{"compound": "KNdPdO3", "space_group": "No. 12", "method": "HSE", "mass density [g/cm³]": 5.97, "energy relative to the most stable decomposition products [meV atom⁻¹]": -27}
{"compound": "Hf8N5", "space_group": "No. 115", "method": "r²SCAN", "mass density [g/cm³]": 13.45, "energy relative to the most stable decomposition products [meV atom⁻¹]": 74, "atomisation energy per atom [eV/atom]": 7.30, "D(EF) [per eV per atom]": 0.43}